Simulation summary

YSe [I4/mmm], neutral missing Y atom, -2% biaxial strain in the (001) plane, 32-atom supercell
functional: DFT (PBEsol)
DOS near E_F (about ±0.4 eV): 0.422 states/eV per atom